Simulation summary

CuInSiO₄ (Imma, No. 74) was studied in r²SCAN, where its lattice constant a equals 5.727 Å, its lattice constant b equals 6.983 Å and its lattice constant c equals 7.714 Å.

A neutral Pt vacancy in BaPtSi3 (I4mm) (25-atom cell, from the pure elements) was studied in r2SCAN+rVV10 (remark: doubtful: it includes the strain energy of another functional's geometry), where its defect formation energy equals 3.4 eV.